compound; system; method; remark; dopant or impurity segregation energy, bulk Cu substitutional site as zero (negative if trapped) [eV]
Te at the Σ9 (221)[1-10] symmetric tilt grain boundary in fcc Cu; substituting for Cu 0.5 Å from the boundary plane, one solute atom per 0.77 nm²; r2SCAN; this method missed its lab check; -0.57